Calculated properties

Q: What does r2SCAN+rVV10 give for the (100) surface plane of α-SrCN2 (Pnma)?
A: The E_surf is 0.54 J/m2.

Task: estimate the DD-r2SCANH with spin-orbit coupling result for the magnesium palladium fluoride MgPdF6 (R-3).
Answer: offset of the lowest direct gap above the band gap computed with DD-r²SCANH 0.00 eV

Task: estimate the DFT-PBE result for SrSn (Cmcm).
Answer: ρ 4.85 g/cm^3, formation energy with respect to competing phases -72 meV/atom, energy of cohesion 3.07 eV/atom and Fermi-level density of states 0.47 per eV per atom
Experiment gives it a density of 5.02 g/cm³ (CrB type, X-ray diffraction).

Task: estimate the DFT-r2SCAN result for the (116) surface plane of barium gallium silicide BaGa2Si2 (I4/mmm).
Answer: E_surf 0.47 J/m2